| formula | symmetry | case | functional | result |
|---|---|---|---|---|
| rhombohedral intermetallic BaMgPdAl (11-20) surface | R3m, #160 | 11.2 Å thick film | mBEEF | electronic density of states near the Fermi level (within about 0.2 eV) 0.723 states/eV per atom |
| tetragonal yttrium niobium silicide YNbSi (100) surface | I4/mmm, #139 | 5.9 Å thick film | PET-OMat-S (machine-learned potential) | surface energy per unit area 1.67 J/m² |
| cubic calcium nitride hydride (Ca2NH) | Fd-3m, #227 | (001) slab, 12.5 Å thick film | HSE12s | calculated Eg^dir 2.262 eV |
| rhombohedral Al3As3InSb (11-20) surface | R3m, #160 | 6.3 Å thick film | SCAN+rVV10 | ionization potential 5.35 eV |